Computed values

Compound & Symmetry & Method & Formation energy per atom [eV atom⁻¹] \\
\hline
Ta$_{2}$WC$_{2}$ & I4/mmm, tetragonal & DFT (PBEsol) & -0.43 \\
Ag2ZnCoS3 & Pm & r²SCAN+rVV10 & -0.44 \\
VCrGaN & P63mc & r2SCAN meta-GGA & -0.66 \\
HfNbSi$_{2}$ & Pc, monoclinic & r2SCAN meta-GGA & -0.73 \\
Bi3NiO6 & P1 & r²SCAN+U+rVV10 & -1.26 \\
MnOs$_{4}$Ga & P-3m1, trigonal & r2SCAN meta-GGA & 0.09 \\
Sc$_{2}$RhO$_{5}$ & C2/c, monoclinic & r2SCAN meta-GGA & -2.67 \\
Al$_{2}$HfSe$_{5}$ & P2$_{1}$/m, monoclinic & r²SCAN+rVV10 & -1.18 \\